DFT results

r2SCAN+rVV10 predicts that the band of the bend of OH bonded to two Hf (the higher in wavenumber of 2 such; one mode per cell) at the reacting site after the step Hf-O-H* + HfCl4 → Hf-O-HfCl3* + HCl (earlier: HfCl4 binds at O-H and loses Cl as HCl, then H2O replaces the grafted group's Cl with OH, releasing HCl (three times)) on low-cristobalite SiO2(101) (single-silanol coverage: 4.9 nm⁻²) (1.6 nm² surface cell) (remark: not checked against measurements; the product may have lower forms) has an IR intensity per cell with the field normal to the surface of 34 km/mol.
GGA-PBEsol predicts that the band of the antisymmetric Si-N stretch of N bonded to Hf and two Si (one mode per cell) at the reacting site after the step N-HfCl3* + N2H4 → N-HfCl2(NHNH2)* + HCl (earlier: HfCl4 binds at N-H and loses Cl as HCl) on β-Si3N4(0001) with 6.0 NH2 and 6.0 NH per nm² (1.5 nm² cell) (remark: not checked against measurements; the product may have lower forms; rough, from few k-points) has an integrated IR absorption intensity per cell, summed over both in-plane polarisations of 650 km/mol.